Simulation summary

Mo on the W site at the coincidence interface between tetragonal WSi2(110) and Ti-terminated TiN(111), one solute atom per 0.71 nm², matched at 4:9 surface cells, rotated by 0.2°, TiN strained by 1.2% and 0.4% / r2SCAN (remark: not checked against measurements; an idealized interface, with no sites tried inside the TiN; the conductor would break within itself first) / E_seg^surf for solute left on TiN after separation (reference: substitutional site in bulk WSi2, negative if bound): 3.44 eV